With r2SCAN+U, quasi-harmonic to first order, we obtain for pyrophanite (manganese titanate) an orientation-averaged CLTE at room temperature calculated with r²SCAN+U of 8.4 ×10⁻⁶ K⁻¹, a mean αL (r²SCAN+U, 300–1000 K) of 9.7 ×10⁻⁶ K⁻¹, a r2SCAN+U Grüneisen parameter γ at room temperature of 1.45 and a r2SCAN+U thermal pressure coefficient at room temperature of 4.23 MPa/K.
Calculations on MoYO3 in Pnma, orthorhombic with r2SCAN+U, quasi-harmonic to first order yield an orientation-averaged CLTE at room temperature calculated with r²SCAN+U of 7.0 ×10⁻⁶ K⁻¹, a mean αL (r²SCAN+U, 300–1000 K) of 8.1 ×10⁻⁶ K⁻¹, a r2SCAN+U Grüneisen parameter γ at room temperature of 1.40 and a r2SCAN+U thermal pressure coefficient at room temperature of 3.71 MPa/K.